Calculations on Pb$_{4}$Sn$_{2}$Mg$_{2}$Te$_{7}$S (space group P1) with DFT-HSE06 yield an enthalpy of mixing ΔH$_{mix}$ from the C2/m end members Pb$_{2}$SnMgTe$_{4}$ and Pb$_{2}$SnMgS$_{4}$ of 9.736 meV per atom.